First-principles data

diamond cubic Si, defect pair of an aluminum substitutional and a nitrogen substitutional, charge -1, spin 1/2, about Cs symmetry, nucleus: Si with 4 Si at 2.36 Å, 5.87 Å from the atom with the most spin; HSE06; atomic spin population (Voronoi partitioning): 0.017 electrons; s-projected spin magnetization within the atom's PAW sphere: 0.002 electrons; integrated p spin density inside the atomic PAW sphere: 0.005 electrons